Within HSEsol, CSe2 [P42/mnm] (at 1 GPa) (remark: doubtful: it includes the strain energy of another functional's geometry) is found to have an enthalpy relative to the R-3c phase of 11.78 meV atom⁻¹.